| crystal | symmetry | case | method | result | expt. |
|---|---|---|---|---|---|
| IrRu$_{3}$ | Imm2, no. 44 | - | vdW-DF-C09 | density of states within about 0.4 eV of the Fermi level 0.839 states/eV per atom; energy of mixing from Ru and Ir in the P63/mmc structure -66.27 meV/atom | - |
| AlCu$_{2}$Sc$_{3}$ | P4/mmm, no. 123 | at the lattice parameters of Ti$_{3}$Cu$_{2}$Al | r²SCAN-L | density of states within about 0.2 eV of the Fermi level 0.915 states/eV per atom | - |
| Rh4CuAl5 | P-6m2 | - | r2SCAN meta-GGA | resistivity from phonons at 300 K (in the basal plane) 15.82 μΩ cm; resistivity from phonons at 300 K (along c) 10.94 μΩ cm; electron-phonon coupling constant λ 0.359; electrons' mean free path at 300 K 9.163 nm | - |
| YGa4AlP6 | P3m1 | - | vdW-DF3-opt1 | energy of formation -0.5 eV/atom | - |
| L12 Ni3Fe | Pm-3m | -1.2% biaxial strain in the (001) plane | r2SCAN meta-GGA | net moment 1.3 μB/atom | unstrained Fe0.25Ni0.75 (Pm-3m): saturation moment per atom 1.22 μB (single crystal, 300 K, atomically ordered, volume magnetization) |
| Al$_{2}$AuIS$_{3}$ | Cm, no. 8 | - | RS-DDH | calculated smallest direct gap 2.731 eV | - |
| Al$_{2}$Cu$_{2}$S$_{2}$SeTe | P1, no. 1 | - | B3PW91 | calculated band gap 2.7 eV | - |
| BGa$_{2}$InN$_{3}$P | Cm, no. 8 | - | HISS | calculated smallest direct gap 1.299 eV; hole mass (harmonic mean over directions) 0.307 m_e | - |